DFT results

We ran HISS on the vacancy-silicon pair (VC–SiC) in 4H-silicon carbide [P6$_3$mc] (C(h) and C(k) sites, total magnetization 0 μ_B (q = 0) and 1 μ_B (q = -1)) (remark: such values missed their lab check) and found that its free-to-bound emission linewidth at 0 K (hole capture in charge state -1) is 0.41 eV. When Ge on Si's site next to Pt on Si's site in diamond cubic Si [Fd-3m] (net spin 0 μB at charge +2 and 1 μB at charge +1) is calculated with HISS (remark: the pair isn't bound at some charges; such values missed their lab check), the full width at half maximum of the emission band at 0 K for electron capture at charge +2 is 0.12 eV. When Sn on Si's site next to interstitial H in alpha-quartz SiO2 [P3221] (net spin 1 μB at charge 0 and 0 μB at charge -1) is calculated with DFT-r2SCAN (remark: it has rearranged away from the named sites; such values missed their lab check), the full width at half maximum of the emission band at 0 K for electron capture at charge 0 is 0.51 eV. When the vacancy-carbon pair (VAl–CN) in wurtzite aluminum nitride [P6$_3$mc] (spin magnetic moments of 0 and 1 μB in charge states +2 and +1, respectively) is calculated with DFT-HSE06 (remark: it has rearranged away from the named sites; the same atoms are lower as another defect; one charge is never the lowest (negative U); an unsure charge correction; such values missed their lab check), the full width at half maximum of the emission band at 0 K for electron capture at charge +2 is 0.59 eV and the free-to-bound emission linewidth at 0 K (hole capture in charge state +1) is 0.62 eV. When the vacancy-lithium pair (VO–LiGa) in monoclinic gallium oxide (Ga site with 4 O neighbours at a mean 1.84 Å and O site with 3 Ga neighbours at a mean 1.91 Å, magnetic moment 1 μ_B at q = +1 and 0 μ_B at q = 0) is calculated with HISS (remark: such values missed their lab check), the full width at half maximum of the emission band at 0 K for electron capture at charge +1 is 0.62 eV. When Pt on C's site in C [Fd-3m] (net spin 1 μB at charge +1 and 0 μB at charge 0) is calculated with HISS (remark: the spin is unsure; such values missed their lab check), the free-to-bound emission linewidth at 0 K (hole capture in charge state 0) is 0.23 eV. When S on N's site next to a vacancy of N in wurtzite GaN [P63mc] (net spin 0 μB at charge +2 and 1 μB at charge +1) is calculated with DFT-HSE06 (remark: the pair isn't bound at some charges; such values missed their lab check), the free-to-bound emission linewidth at 0 K (hole capture in charge state +1) is 0.39 eV. We ran DFT-HSE06 on chlorine on the phosphorus site (ClP) in zinc-blende gallium phosphide (spin magnetic moments of 0 and 1 μB in charge states +2 and +1, respectively) (remark: one charge is never the lowest (negative U); such values missed their lab check) and found that its full width at half maximum of the emission band at 0 K for electron capture at charge +2 is 0.10 eV and its free-to-bound emission linewidth at 0 K (hole capture in charge state +1) is 0.11 eV. When an iron interstitial defect ($\mathrm{Fe_{i}}$) in α-alumina [R$\bar{3}$c] (spin magnetic moments of 1 and 0 μB in charge states +3 and +2, respectively) is calculated with DFT-r2SCAN (remark: the spin is unsure; a lower electronic state was found; such values missed their lab check), the full width at half maximum of the emission band at 0 K for electron capture at charge +3 is 0.73 eV. When the hydrogen-carbon pair ($\mathrm{H_{i}}$–$\mathrm{C_{O}}$) in HZO (HfZrO$_4$) [Pc] (O position, neighbour shell 2 Hf + 1 Zr averaging 2.11 Å, spin moment 1 μB at q = 0, 0 μB at q = -1, metastable at q = -1) is calculated with DFT-r2SCAN (remark: one charge is never the lowest (negative U); such values missed their lab check), the full width at half maximum of the emission band at 0 K for electron capture at charge 0 is 0.50 eV. We ran DD-r2SCAN on germanium on the lanthanum site (GeLa) in A-type lanthanum oxide (spin magnetic moments of 1 and 0 μB in charge states -2 and -3, respectively) (remark: one charge is never the lowest (negative U); it has rearranged away from the named sites; the host also self-traps holes; such values missed their lab check) and found that its free-to-bound emission linewidth at 0 K (hole capture in charge state -3) is 0.41 eV. We ran DFT-r2SCAN on a vacancy of O in rhombohedral LaAlO3 [R-3c] (net spin 0 μB at charge +2 and 1 μB at charge +1) (remark: such values missed their lab check) and found that its free-to-bound emission linewidth at 0 K (hole capture in charge state +1) is 0.52 eV.